DFT results

* Q³ α-cristobalite SiO2(101) surface (4.9 SiOH nm⁻²), band of the antisymmetric N-C stretch of CH3 bonded to N (mixed with the rock of CH3 bonded to N; 2 modes per cell) at the reacting site after the step O-SiMe3* + SiH(NMe2)3 → O-SiH(NMe2)2* + SiMe3(NMe2) (earlier: SiMe3(NMe2) binds at O-H and loses NMe2 as HNMe2), cell area 1.6 nm²: rev-vdW-DF2 (remark: the product may have lower forms) average length of the bonds undergoing the stretching vibration 1.461 Å
* surface reaction N2H4(ads) → 2 NH2(ads) on Rh(111) with 1.9 EtCp per nm² coadsorbed, surface cell area 1.57 nm²: harmonic transition-state theory on rev-vdW-DF2 (remark: this method missed its lab check on clean surfaces' barriers) log10 of the rate constant of the forward reaction in s⁻¹ at 200 °C 8.3, log10 of the rate constant of the forward reaction in s⁻¹ at 300 °C 8.9, log10 of the rate constant of the forward reaction in s⁻¹ at 400 °C 9.4, log10 of the backward rate constant in site⁻¹ s⁻¹ at 300 °C and unit coverages -1.5
* reaction Ru(acac)2(CO)2* → Ru(acac)2(CO)* + CO* on Al-terminated RuAl(100) precovered with 14.9 Al per nm², 1.61 nm² cell, acac: acetylacetonate: harmonic transition-state theory on rev-vdW-DF2 (remark: this method missed its lab check on clean surfaces' barriers; the program warned about an electronic state; an adsorbed state may be short-lived; the layer is metastable; may be too fast, as any rise to the separated fragments isn't counted) log10 of the rate constant of the forward reaction in s⁻¹ at 200 °C 3.3, log10 of the rate constant of the forward reaction in s⁻¹ at 300 °C 5.0, log10 of the rate constant of the forward reaction in s⁻¹ at 400 °C 6.3
* interstitial O near the interface of orthorhombic Hf0.5Zr0.5O2(100) on amorphous Al2O3, 2.4 Å into the amorphous Al2O3 from interface 1, bonded to 4 Al at charge 0, bonded to 3 Al at charge -2: HSE (remark: one site in one model; a metastable level; not converged with the cell's size; this method missed its lab check) (-1/-2) charge transition level above the VBM of amorphous Al2O3 1.71 eV, trap level (-1/-2) below EC of a-Al2O3 3.73 eV
* hafnium-doped wurtzite Al0.75Sc0.25N (6.25% of the cation sites) with 2.08% compensating cation vacancies, (0001) epitaxial film, 0% biaxial strain, alloy modeled by one Al32Sc12Hf3N48 SQS, polarization reversal of 48 formula units along the lowest path found without constraints: r2SCAN+rVV10 volume per cation at the transition state 22.77 Å^3, c/a ratio at the transition state 1.499, theoretical bandgap energy (at the transition state) 2.8 eV
* MnCl2(10-14), reaction Mn* + 2 Cl* + 2 CH3OH(g) → Mn vacancy + Mn(OCH3)2(g) + 2 HCl(g) at a top Mn atom (originally bonded to 5 Cl), 1.58 nm² cell: r2SCAN+rVV10 (remark: this method missed its lab check on which materials etch) total reaction energy per atom removed 4.58 eV
* solid Ta(C8H16N2)(C5Me5)(NHtBu) (C8H16N2 has SMILES C=C([N-]C(C)C)[N-]C(C)C), molecular crystal, space group P21/c, 4 formula units per primitive cell: rev-vdW-DF2 mass density 1.523 g/cm^3, unit-cell length along the unique axis 13.807 Å
* bilayer of one H-MoTe2 layer on one polar CuBiP2S6 layer, √3×√3 on 1×1 cells, rotated by 30°, the polar layer strained to fit, the polar layer's dipole towards H-MoTe2, which lies on its side with the Cu: optB86b-vdW (remark: not checked against measurements) theoretical bandgap energy 1.2 eV
* V diffusion along the (10-12)[1-210] symmetric tilt grain boundary in hcp Ru: r²SCAN (remark: this method missed its lab check) energy of the segregated solute minus that at its most stable site in bulk Ru -0.42 eV
* (2×1)-reconstructed Si(100) surface with each dimer capped by one OH and one H and all OH on the same side of the row, band of the Mo-O stretch of O bonded to Mo and Si (mixed with the Si-O stretch of O bonded to Mo and Si; one mode per cell) at the reacting site after the step O-H* + MoO2Cl2 → O-MoO2Cl* + HCl, cell area 1.2 nm²: GGA-PBEsol (remark: the product may have lower forms) harmonic wavenumber 538 cm^-1
* an extra Rh atom in amorphous Ta3N5, charge +1, mean over cells: DD-PBE0 on r2SCAN geometries (remark: not checked against measurements; a learned potential made the glass) migration barrier over 10 Å from the lowest-energy site 2.79 eV
* the reaction CH3CHNHCH3* → CH3CNHCH3* + H* on Co/Si-terminated CoSi2(110): harmonic transition-state theory on optB88-vdW//rev-vdW-DF2 (remark: the same calculation in rev-vdW-DF2 missed its lab check on barriers) log10 of the rate constant of the forward reaction in s⁻¹ at 200 °C 0.7, log10 of the rate constant of the forward reaction in s⁻¹ at 300 °C 2.8, log10 of the rate constant of the forward reaction in s⁻¹ at 400 °C 4.3, log10 of the backward rate constant in site⁻¹ s⁻¹ at 300 °C and unit coverages 7.7
* diamond(111), with one H on each top C atom, after adsorbing 1.1 HF per nm², removal of one surface atom as CF(g), 0.88 nm² cell: RPBE//r2SCAN+rVV10 (remark: not checked against measurements; a rebuilt layer, which a real surface needn't reach; an upper bound; this coverage is unstable against its neighbours, or a lower structure was missed) removal energy at the easiest site found, with any ligands taken from the surface 8.09 eV
* O vacancy with 2 H added, near the interface between amorphous SiO2 and the amorphous InGaZnO4 beneath it (model 2), z = 1.2 Å into amorphous InGaZnO4, with z = 0 at interface 1: HSE (remark: one site in one model; the defect moves or rebonds away from this site; an unsure charge correction; a lower structure may be missing; the passivant doesn't stay bonded at the defect; includes a wider rearrangement of the stack; not checked against measurements) Eb relative to 2 free H atoms (positive if bound), at fixed charge q = +2 2.34 eV
* VAl3 (I4/mmm), (101) surface, D022 structure, 17.0 Å slab, relaxed in the 1×1 cell, cut between atomic planes 0.85 Å apart, with Al outermost on both sides, on one of the slab's two faces, for the V atom 1.62 Å below the outermost atom: r²SCAN (remark: r2SCAN probably overstates the clean faces' magnetism) vertical shift from the bulk lattice site (positive towards the vacuum) 0.00 Å, lateral displacement relative to the bulk-terminated position 0.01 Å, Bader charge -0.05 e, minimum V-Al distance 2.618 Å, atomic magnetic moment 0.12 μB
* a-InGaO (In:Ga = 2:1), Ga atom (neighbours O at 1.83, 1.83, 1.87 and 1.94 Å; nearest metal In at 3.20 Å), pristine, quenched model 7: HSE06 ΔSCF on r2SCAN geometries (remark: not checked against measurements; a learned potential made the glass) XPS chemical shift ΔEb of the Ga 2p level relative to its mean in the defect-free film 0.06 eV